## monoclinic zirconia, Os_Zr defect, charge -1, spin 1/2, about C1 symmetry, nucleus: Os with 6 O at 2.01 to 2.21 Å, part of the defect and with the most spin
DD-PBE0 on HSE06 geometries results
remark: transition-metal guests' couplings missed their lab check; the orbital term is left out, and may be large; the isotropic part lacks core polarization
b(¹⁸⁹Os) (with A∥ = a + 2b): -70.4 MHz

## aluminum nitride, Os_Al defect, charge +3, spin 1, about C3v symmetry, nucleus: Os with 4 N at 1.86 to 1.90 Å, part of the defect and with the most spin
r²SCAN on HSE06 geometries results
remark: transition-metal guests' couplings missed their lab check; the orbital term is left out, and may be large; the isotropic part lacks core polarization; in a test radical the isotropic part was over 25% off the all-electron value
b(¹⁸⁹Os) (with A∥ = a + 2b): 13.3 MHz